Calculated properties

- B4Si3 (C2/m): r2SCAN energy of formation 0.0 eV/atom
- Bi2CuInO6 (P-1): HSE06+D3 energy of formation -1.0 eV/atom
- Al4C2Si (Fd-3m): r2SCAN energy of formation -0.1 eV/atom
- BaIrTe3 (P21/c): r2SCAN energy of formation -0.9 eV/atom
- InO4Os (P2/c): r2SCAN energy of formation -1.4 eV/atom
- Cd2Mg3O5 (P4/nmm): r2SCAN energy of formation -2.2 eV/atom
- Ba2BiCoO5 (Ama2): r2SCAN+U energy of formation -2.1 eV/atom
- MoO7Pt2 (C2): r2SCAN energy of formation -1.1 eV/atom